Formula	System	Theory	Remark	E(solute at its as-cleaved free-surface site) − E(solute on a substitutional site in bulk Ir) [eV]
F at the Σ5 (001) twist boundary in face-centred cubic Ir	1 solute atom per 0.74 nm²	DFT-r2SCAN	not checked against measurements	-4.12